Calculations on a Ga atom (bonded to 4 O at 1.80 to 1.94 Å) (the higher in coupling of 2 such) in amorphous In-Ga mixed oxide with a molar In-to-Ga ratio of 1:5 (melt-quench model no. 5, without defects) with r2SCAN meta-GGA (remark: such values missed their lab check; a learned potential made the glass) yield a quadrupole coupling C_Q of ⁷¹Ga of 22.7 MHz and a field-gradient asymmetry η of 0.16. With a mean-field microkinetic model on optB88-vdW//rev-vdW-DF2 (worse than guessing on published processes), we obtain for thermal ALD of RhSi on Si-terminated MnP-type RhSi(011) (axes b < a < c) from Rh(acac)(CO)2, then SiH2I2 (doses: 10 Pa for 2 s then 100 Pa for 10 s, with 5 s purges, acac: acetylacetonate) (remark: this model missed its lab check; growth from the precursor alone may be false; the precursor already loosens a ligand as it lands; the model has no sink for the precursor's carbon, so any that stays limits growth; some by-products' volatility is assumed; no growth of RhSi, with solid SiO2 favoured; that may be false, as this functional puts deposition too far uphill; not yet steady) a net Rh growth per cycle (200 °C) of 0.00 atoms/nm² and a net Si growth per cycle (200 °C) of 0.013 atoms/nm². With r2SCAN meta-GGA, we obtain for Na_{Nb} in niobium trialuminide [I4/mmm] (remark: not checked against measurements) a solution energy (against bulk Na and bulk Nb) of 3.38 eV. Calculations on the gas-phase conversion of TaHI4 to TaH2I3 via protonolysis by H2 with release of HI with r2SCAN-D4//ωB97X-D3(BJ) (remark: the same calculation in ωB97M-V missed its lab check on transition metals' reaction enthalpies) yield a reaction enthalpy at 298 K of 126.2 kJ/mol. With PBEsol ΔSCF on r2SCAN geometries, we obtain for the Va_{O}-Li_{Mg} associate in magnesium oxide (charge +1, atom: Mg with 5 O at 1.96 to 2.07 Å, 2.3 Å from the defect) (remark: such values missed their lab check, which had only other elements; the frozen core may make Mg's shifts 10 to 20% too large) a core-level Mg 2p binding-energy shift (relative to the perfect crystal) of 0.69 eV. Calculations on a Ga atom (with a share of the trapped electrons; neighbours O at 1.88, 1.93 and 1.95 Å; nearest metal Zn at 2.42 Å; 2.78 Å from the defect) at interstitial H (charge -1; as a hydroxyl; nearest metals Ga at 2.4 Å, Ga at 2.6 Å, Ga at 2.8 Å, Ga at 2.9 Å and Ga at 3.1 Å) in amorphous Ga-Zn mixed oxide with a molar Ga-to-Zn ratio of 2:1 with LAK on r2SCAN geometries (remark: such values missed their lab check; a learned potential made the glass; metals trap two of the electrons) yield a quadrupole coupling C_Q of ⁷¹Ga of -25.4 MHz and a field-gradient asymmetry η of 0.19. Calculations on Ir interstitial in a-GeSe2 (Fermi level at the middle of the band gap) with r2SCAN meta-GGA (remark: not checked against measurements; a learned potential made the glass; the guest binds to a flaw of the glass in some cells) yield a most stable charge state of 0.00 e. Calculations on the etch step (*Si)SiCl3 + H2O(g) → *SiH + SiCl3(OH)(g) (H2O breaking the last Si-Si back bond; once the site has reacted with 2 Cl2) on Cl-terminated Si(100)-(2×1) (one Cl per dimer atom) (1.18 nm² supercell) with r2SCAN+rVV10 (remark: includes the strain of a crowded layer; may include the relief of strain in an etched pit) yield a change in the cell's outward dipole (after the step, with any gaseous product gone, from the surface before the step) of 0.06 e Å. Calculations on silicon-doped GaP (F-43m) with a dopant concentration of 7.7×10²⁰ atoms/cm³ (3.12% of the gallium replaced) (periodically doped with neutral impurities, r2SCAN cell parameters from before doping, excluding SOC) with HSE06 on r2SCAN geometries (remark: this method missed its lab check) yield a calculated change in the band gap on doping (between the host-like band edges) of -0.063 eV. With r2SCAN meta-GGA, we obtain for interstitial C in 3C-SiC [F-43m] (3C polytype, charge +1, D2 but nearly D2d symmetry) a bond length C-C (at the defect) of 1.315 Å and a net spin moment of 1 μB. Calculations on the Zr_{Al}-B_{Al} associate in aluminum nitride (charge 0, spin 1/2, about C1 symmetry, nucleus: Al with 4 N at 1.85 to 1.90 Å, 3.25 Å from the atom with the most spin) with HSE06 hybrid DFT (remark: the isotropic part lacks core polarization) yield an isotropic ²⁷Al hyperfine coupling a of 31.5 MHz and an axial ²⁷Al hyperfine coupling b (A∥ = a + 2b) of 1.82 MHz. Calculations on a Ga atom (with a share of the trapped electrons; neighbours O at 1.84, 1.87 and 1.90 Å; nearest metal In at 2.65 Å; 1.56 Å from the defect) at an O vacancy with one H 2.6 Å away (charge -1; as H on metal; the missing O was bonded to 1 In, 1 Ga and 2 Zn; the metals nearest to the vacant site are Ga at 1.6 Å, In at 1.7 Å, Zn at 2.2 Å, Zn at 2.3 Å and Zn at 3.6 Å) in non-crystalline In–Ga–Zn oxide with [In]:[Ga]:[Zn] = 2:1:1 with r2SCAN meta-GGA (remark: such values missed their lab check; a learned potential made the glass; metals trap two of the electrons, and in HSE06 such forms are almost never as stable as charge +1) yield a quadrupole coupling C_Q of ⁷¹Ga of 15.2 MHz and a field-gradient asymmetry η of 0.72. With r2SCAN+rVV10//rev-vdW-DF2, we obtain for the reaction W(CO)3* → W(CO)2* + CO* on W(110) (remark: the same calculation in rev-vdW-DF2 missed its lab check; only an estimate, as no saddle converged) an activation barrier from the adsorbed reactant of 0.63 eV. Calculations on GaN (wurtzite), Zn content 8.33% and Sn content 8.33% of cation sites (fully relaxed, one Ga40Zn4Sn4N48 SQS, uniform switching through the layered hexagonal (P6_3/mmc) structure) with HSE06 on r2SCAN+rVV10 geometries yield a calculated band gap (at the transition state) of 2.14 eV. Calculations on an additional F atom in a-Ta75Si25 (in one cell, at the highest saddle of the easiest endless path, with nearby atoms Ta 2.08, Ta 2.11, Ta 2.16, Ta 2.63 Å away) with r2SCAN meta-GGA (remark: a learned potential made the glass) yield an imaginary vibrational frequency of F in the fixed host (lowest of three modes) of 169 cm⁻¹, a vibrational frequency of F in the fixed host (middle of three modes) of 342 cm⁻¹ and a vibrational frequency of F in the fixed host (highest of three modes) of 527 cm⁻¹. Calculations on SiH2I2 adsorbate on the clean (111) surface of platinum (coverage 0.94 per nm², reacted: split into SiH (on Pt), H (on Pt) and 2 × I (on Pt), 1 Si-H and 2 I-Si bonds opened) with r2SCAN+rVV10 yield a net Bader charge on the adsorbate's original atoms of 1.74 e and a work function change on adsorption of -1.10 eV. Calculations on Se_{O} in beta-gallium oxide (4-fold Ga-coordinated O site, mean distance 2.01 Å, total magnetic moment 0 μB for q = +4 and 1 μB for q = +3, metastable configuration for q = +3) with HSE06 hybrid DFT (remark: it has rearranged away from the named sites; one charge is never the lowest (negative U); an unsure charge correction; such energies were too low in their lab check) yield a vertical photoionization energy (electron release from charge +3) of 3.96 eV. With HSE06 on r2SCAN geometries, we obtain for an H that isn't a hydroxyl's at an O vacancy holding one H (charge 0; with one electron trapped on metals) in amorphous Ga-Zn mixed oxide with a molar Ga-to-Zn ratio of 5:1 (remark: not checked against measurements; a learned potential made the glass; such forms are almost never the stable ones; some sites may ionize in a larger cell; some sites aren't minima in HSE06) an isotropic ¹H hyperfine coupling (mean over the 8 sites where it's bonded to 1 Ga and 1 Zn) of 98 MHz. Calculations on Ru48W12C40 as a non-crystalline solid (rapidly cooled from the liquid state) with DFT (PBEsol) (remark: some light atoms bonded to each other; a learned potential made the glass) yield a shortest distance from W to the nearest W of 2.73 Å, a shortest distance from W to the nearest C of 1.96 Å, a shortest distance from W to the nearest Ru of 2.51 Å, a shortest distance from C to the nearest C of 1.40 Å, a shortest distance from C to the nearest Ru of 1.90 Å and a shortest distance from Ru to the nearest Ru of 2.48 Å. Calculations on the Va_{O}-Al_{La} associate in A-type lanthanum oxide (charge +1, spin 1/2, on the O site with 6 La at a mean 2.73 Å, about Cs symmetry, nucleus: La with 7 O at 2.35 to 2.77 Å, 3.82 Å from the atom with the most spin, mean of 2 alike) with r2SCAN on HSE06 geometries yield a net spin on the atom (in its Voronoi cell) of 0.001 electrons. With PBEsol on rescaled r2SCAN geometries, we obtain for the H-N pair (interstitial H and interstitial N) in Ir [Fm-3m] (108-site supercell, 2.08 Å apart, sharing 2 host neighbours, H beside 4 Ir, N beside 4 Ir) (remark: not checked against measurements) a binding energy (positive if they attract) of -0.378 eV. Calculations on an O atom (bonded to 2 In and 1 Zn; to 2 In and 2 Zn without the defect; 1.82 Å from the defect) at interstitial H (charge +1; as a hydroxyl; nearest metals Zn at 2.3 Å, In at 2.5 Å, In at 2.6 Å, In at 2.8 Å and In at 2.9 Å) in amorphous In-Zn mixed oxide with a molar In-to-Zn ratio of 1:2 with r2SCAN meta-GGA (remark: not checked against measurements; a learned potential made the glass; without the cell's charged background, about 0.2 eV higher per unit of positive charge; with the core hole its sign may differ) yield an initial-state O 1s binding-energy shift (relative to its element's mean in the defect-free film) of -0.23 eV and an initial-state O 1s binding-energy shift (relative to the same atom without the defect) of -0.02 eV. With rev-vdW-DF2, we obtain for single-layer SnSe2 stacked on polar single-layer In2Te3 with the α-In2Se3 structure (2×2 on √3×√3R30° cells, polar layer strained, change on switching the dipole from away from SnSe2 to toward it) (remark: not checked against measurements; rough, as the gap is nearly or fully closed; sensitive to the choice of valence shells) a change in energy of 0.45 meV/Å². With HSE06 hybrid DFT, we obtain for a Ga dangling bond with N_3 back-bonding and an added H, near the Al2SiO5-on-GaN(0001) interface (Ga-face GaN(0001)/Al2SiO5, interface no. 1, 0.8 Å on the GaN side) (remark: one site in one model; a lower structure may be missing; a form with H as a separate proton is probably lower; not checked against measurements) a binding energy (positive if bound) relative to a free H atom (charge 0 before and after) of 3.11 eV and a binding energy (positive if bound) relative to a free H atom (Fermi level at the VBM of GaN) of 0.20 eV.